Computed values

a collision-limit estimate on ωB97M-V//PBE0-D3(BJ) run on gas-phase reaction ZrCl3(OMe) → ZrCl3 + OMe (remark: not checked against measurements) finished: log10 of an upper bound on the high-pressure rate constant in s⁻¹ (200 °C) = -34.2, log10 of an upper bound on the high-pressure rate constant in s⁻¹ (300 °C) = -25.0, log10 of an upper bound on the high-pressure rate constant in s⁻¹ (400 °C) = -18.5
a collision-limit estimate on PBE0-D3(BJ) run on the gas-phase reaction RhCl → Rh + Cl (remark: not checked against measurements; spin-orbit coupling is treated only roughly; a ground state's spin is unsure) finished: log10 of an upper bound on the high-pressure rate constant in s⁻¹ (200 °C) = -26.4, log10 of an upper bound on the high-pressure rate constant in s⁻¹ (300 °C) = -19.2, log10 of an upper bound on the high-pressure rate constant in s⁻¹ (400 °C) = -14.2
a collision-limit estimate on ωB97M-V//PBE0-D3(BJ) run on gas-phase reaction NiCl2(NCMe) → NiCl2 + MeCN, NCMe: acetonitrile (remark: not checked against measurements) finished: log10 of an upper bound on the high-pressure rate constant in s⁻¹ (200 °C) = 5.7, log10 of an upper bound on the high-pressure rate constant in s⁻¹ (300 °C) = 7.4, log10 of an upper bound on the high-pressure rate constant in s⁻¹ (400 °C) = 8.6
a collision-limit estimate on CCSD(T)//PBE0-D3(BJ) run on the gas-phase reaction SnF4(SMe2) → SnF4 + Me2S (remark: not checked against measurements) finished: log10 of an upper bound on the high-pressure rate constant in s⁻¹ (200 °C) = 7.8, log10 of an upper bound on the high-pressure rate constant in s⁻¹ (300 °C) = 9.5, log10 of an upper bound on the high-pressure rate constant in s⁻¹ (400 °C) = 10.7
a collision-limit estimate on ωB97M-V//PBE0-D3(BJ) run on gas-phase reaction SnMe3(iBu) → SnMe3 + iBu (remark: not checked against measurements) finished: log10 of an upper bound on the high-pressure rate constant in s⁻¹ (200 °C) = -11.3, log10 of an upper bound on the high-pressure rate constant in s⁻¹ (300 °C) = -5.9, log10 of an upper bound on the high-pressure rate constant in s⁻¹ (400 °C) = -2.0
a collision-limit estimate on ωB97M-V//PBE0-D3(BJ) run on gas-phase reaction AlF2Cl → AlF2 + Cl (remark: not checked against measurements) finished: log10 of an upper bound on the high-pressure rate constant in s⁻¹ (200 °C) = -37.5, log10 of an upper bound on the high-pressure rate constant in s⁻¹ (300 °C) = -28.0, log10 of an upper bound on the high-pressure rate constant in s⁻¹ (400 °C) = -21.4
a collision-limit estimate on CCSD(T)//PBE0-D3(BJ) run on gas-phase reaction ReBr4 → ReBr3 + Br (remark: not checked against measurements; a ground state's spin is unsure) finished: log10 of an upper bound on the high-pressure rate constant in s⁻¹ (200 °C) = -10.4, log10 of an upper bound on the high-pressure rate constant in s⁻¹ (300 °C) = -5.6, log10 of an upper bound on the high-pressure rate constant in s⁻¹ (400 °C) = -2.2
a collision-limit estimate on r2SCAN-D4//PBE0-D3(BJ) run on gas-phase reaction GeF4(NH3) → GeF4 + NH3 (remark: not checked against measurements) finished: log10 of an upper bound on the high-pressure rate constant in s⁻¹ (200 °C) = 8.7, log10 of an upper bound on the high-pressure rate constant in s⁻¹ (300 °C) = 10.1, log10 of an upper bound on the high-pressure rate constant in s⁻¹ (400 °C) = 11.1
a collision-limit estimate on r2SCAN-D4//PBE0-D3(BJ) run on gas-phase reaction HfEt(NMe2)3 → Hf(NMe2)3 + Et (remark: not checked against measurements) finished: log10 of an upper bound on the high-pressure rate constant in s⁻¹ (200 °C) = -11.5, log10 of an upper bound on the high-pressure rate constant in s⁻¹ (300 °C) = -6.1, log10 of an upper bound on the high-pressure rate constant in s⁻¹ (400 °C) = -2.3
a collision-limit estimate on r2SCAN-D4//PBE0-D3(BJ) run on gas-phase reaction AsCl2(hmds) → AsCl2 + hmds, hmds: bis(trimethylsilyl)amido (remark: not checked against measurements) finished: log10 of an upper bound on the high-pressure rate constant in s⁻¹ (200 °C) = -10.5, log10 of an upper bound on the high-pressure rate constant in s⁻¹ (300 °C) = -5.0, log10 of an upper bound on the high-pressure rate constant in s⁻¹ (400 °C) = -1.2
a collision-limit estimate on CCSD(T)//PBE0-D3(BJ) run on gas-phase reaction NbCl5(NCMe) → NbCl5 + MeCN, NCMe: acetonitrile (remark: not checked against measurements) finished: log10 of an upper bound on the high-pressure rate constant in s⁻¹ (200 °C) = 9.0, log10 of an upper bound on the high-pressure rate constant in s⁻¹ (300 °C) = 10.4, log10 of an upper bound on the high-pressure rate constant in s⁻¹ (400 °C) = 11.3
a collision-limit estimate on r2SCAN-D4//PBE0-D3(BJ) run on the gas-phase reaction GaMe2(StBu) → GaMe2 + StBu (remark: not checked against measurements) finished: log10 of an upper bound on the high-pressure rate constant in s⁻¹ (200 °C) = -18.4, log10 of an upper bound on the high-pressure rate constant in s⁻¹ (300 °C) = -11.8, log10 of an upper bound on the high-pressure rate constant in s⁻¹ (400 °C) = -7.2
a collision-limit estimate on PBE0-D3(BJ) run on the gas-phase reaction [AlCl2(SH)]2 → 2 AlCl2(SH) (remark: not checked against measurements) finished: log10 of an upper bound on the high-pressure rate constant in s⁻¹ (200 °C) = 0.3, log10 of an upper bound on the high-pressure rate constant in s⁻¹ (300 °C) = 3.8, log10 of an upper bound on the high-pressure rate constant in s⁻¹ (400 °C) = 6.3
a collision-limit estimate on PBE0-D3(BJ) run on gas-phase reaction IrCp(CO)(NH3) → IrCp(NH3) + CO (remark: not checked against measurements) finished: log10 of an upper bound on the high-pressure rate constant in s⁻¹ (200 °C) = -13.1, log10 of an upper bound on the high-pressure rate constant in s⁻¹ (300 °C) = -7.5, log10 of an upper bound on the high-pressure rate constant in s⁻¹ (400 °C) = -3.6
a collision-limit estimate on ωB97M(2)//PBE0-D3(BJ) run on gas-phase reaction FeCp(SiH3)(CO)2 → FeCp(SiH3)(CO) + CO (remark: not checked against measurements; far from the other functionals; a ground state's spin is unsure) finished: log10 of an upper bound on the high-pressure rate constant in s⁻¹ (200 °C) = -19.2, log10 of an upper bound on the high-pressure rate constant in s⁻¹ (300 °C) = -12.4, log10 of an upper bound on the high-pressure rate constant in s⁻¹ (400 °C) = -7.7
a collision-limit estimate on CCSD(T)//PBE0-D3(BJ) run on gas-phase reaction ScCp2(vinyl) → ScCp2 + vinyl (remark: not checked against measurements) finished: log10 of an upper bound on the high-pressure rate constant in s⁻¹ (200 °C) = -15.1, log10 of an upper bound on the high-pressure rate constant in s⁻¹ (300 °C) = -9.1, log10 of an upper bound on the high-pressure rate constant in s⁻¹ (400 °C) = -4.9